Computed values

formula; symmetry; functional; remark; E_mix (ref. Cs2InCrCl6 and Cs2InCrI6, both Fm-3m) [meV per atom]
Cl4CrCs2I2In; I4/mmm, tetragonal; MACE-MPA-0 (machine-learned potential); doubtful: the cell and its end members may not have kept one structure; 23.63